{"compound": "InPF6", "space_group": "R-3", "method": "r²SCAN+rVV10", "density [g cm⁻³]": 3.92, "energy relative to the most stable decomposition products [meV per atom]": 35, "cohesive energy of the solid [eV per atom]": 4.07}